Simulation summary

compound	space group	system	functional	remark	result	expt.
In₂Al₂PSb₃	No. 160	-	HSE	-	elastic Debye temperature 261.0 K	-
La₂Rh₄NiPdB₂	No. 139	-	SevenNet-l3i5 (machine-learned potential)	-	energy of formation -0.7 eV per atom	-
germanium ditelluride	No. 43	-	r²SCAN	-	volume 38 Å³ per atom	-
La₄Se₃OAt₄	No. 8	-	HSE06+D3(BJ)	without LO-TO splitting	top optical phonon 394 cm⁻¹	-
In2S3	R-3c	+3% shear strain between [0001] and [1-100]	r2SCAN+rVV10	-	energy relative to the unstrained cell 1.428 meV/atom; shear stress 0.688 GPa	-
Fe7Al2	P-3m1	at 3 GPa	r²SCAN	-	lattice constant a 4.070 Å; lattice constant c 7.412 Å; density 6.947 g/cm³; mean distance to the nearest neighbour 2.429 Å; shortest distance from Fe to its first shell of neighbours 2.378 Å; longest distance from Fe to its first shell of neighbours 2.898 Å	-
PbZn3Se2Te2	R3m	-	r²SCAN	-	volume 29 Å³ per atom	-
1T-tin diselenide	No. 164	-1.5% biaxial strain in the (0001) plane	TASK	-	computed band gap 1.3 eV	unstrained SnSe2 (P-3m1): band gap 1.0 eV